Computed values

SevenNet-0 (machine-learned potential) gives LaBS3 [P21/m] a ΔEf of -1.3 eV/atom.
DFT-PBEsol gives stannite Cu2HgGeS4 a ΔEf of -0.3 eV/atom.